Relaxed structures from a DFT study of Mo on Al's site in GaAlAs2 (P-4m2)

They can include metastable forms and reference structures, such as a clean host or a free molecule. Learned potentials proposed many of the starting structures, and made any amorphous part.

A periodic cell (Al11As24Ga12Mo, charge -1, net moment 4 μB), relaxed in DD-RSH-CAM:
48
Lattice="-4.0142 -8.0284 -5.6691 4.0142 -8.0284 5.6691 -8.0284 4.0142 5.6691" pbc="T T T"
Al -6.031 -6.033 -2.866
Mo -2.071 -6.027 -2.888
As -2.042 -12.008 -1.479
As -5.987 -4.038 -1.455
As -6.001 -8.016 -1.412
As -1.973 -8.014 -1.339
As -2.006 -4.034 -1.341
Ga -0.041 -12.04 -0.053
Ga 0.019 -8.051 0.046
Ga -8.025 -8.014 0.003
Ga -3.99 -8.034 0.031
Ga -7.983 -4.001 -0.024
Ga -4.009 -3.987 0.032
Ga 0 -3.982 0.037
As -0.132 -14.04 1.311
As 0 -10.079 1.428
As -8.014 -6.002 1.429
As -4.016 -6.011 1.442
As 0.024 -6.013 1.429
As -7.947 -2.021 1.381
As 0.02 -1.957 1.436
As -4.032 -10.052 1.45
As -3.996 -1.981 1.464
Al 1.987 -10.111 2.848
Al -2.004 -10.047 2.834
Al -1.988 -6.005 2.819
Al 2.009 -6.021 2.838
Al -10.024 -5.947 2.844
Al -6.015 -1.993 2.835
Al -1.981 -1.984 2.845
Al -6.029 -10.052 2.857
Al -6.014 -6.019 2.85
As -6.018 -12.061 4.25
As 1.984 -8.061 4.198
As -6.022 -8.033 4.241
As -1.991 -8.014 4.206
As -6.023 -4.006 4.246
As -2.013 -4.006 4.239
As -6.034 0.008 4.254
Ga 3.984 -8.02 5.628
Ga -3.985 -8.061 5.65
Ga -0.001 -8.031 5.67
Ga -4.02 -4.027 5.681
Ga -0.005 -4.014 5.673
As -4.037 -6.053 7.093
As -0.037 -6.024 7.097
As -4.01 -2.004 7.097
Al -2.037 -6.027 8.504

A periodic cell (Al11As24Ga12Mo, net moment 3 μB), relaxed in DD-RSH-CAM:
48
Lattice="-4.0142 -8.0284 -5.6691 4.0142 -8.0284 5.6691 -8.0284 4.0142 5.6691" pbc="T T T"
Al -6.122 -6.022 -2.818
As -2.021 -12.027 -1.444
As -6.018 -8.032 -1.43
As -1.978 -8.009 -1.437
As -6.035 -4.008 -1.435
As -2.002 -4.034 -1.434
Ga -0.027 -12.03 -0.007
Ga -8.018 -8.031 0.008
Ga -4.003 -8.021 -0.01
Ga -8.017 -4.014 0.023
Ga -4.017 -4.013 -0.012
As -0.168 -14.037 1.42
As -4.025 -10.031 1.424
As -0.019 -10.037 1.424
As -8.001 -6.029 1.437
As -4.007 -6.016 1.42
As 0.005 -6.019 1.426
As -3.955 -2.01 1.421
As 0.025 -1.991 1.413
As -7.906 -2.015 1.471
Mo -10.072 -2.005 2.724
Al -6.025 -10.037 2.844
Al -2.021 -10.029 2.835
Al 1.984 -10.047 2.825
Al -10.018 -6.006 2.818
Al -2.001 -6.017 2.831
Al 2.007 -6.019 2.834
Al -1.967 -2.004 2.832
Al -5.998 -6.032 2.851
Al -5.926 -2.011 2.858
As -2.009 -8.024 4.236
As 1.991 -8.035 4.231
As -5.999 -4.021 4.246
As -2.007 -4.01 4.234
As -6.011 0.001 4.247
As -6.021 -12.033 4.265
As -6.024 -8.04 4.261
Ga -4.004 -8.041 5.687
Ga -0.007 -8.028 5.676
Ga 3.994 -8.018 5.665
Ga -8.01 -4.012 5.669
Ga -4.002 -4.025 5.681
Ga -0.008 -4.01 5.67
Ga -8.021 0.001 5.665
As -4.032 -6.032 7.108
As -0.069 -6.018 7.092
As -4.014 -2.01 7.099
Al -2.041 -6.014 8.527
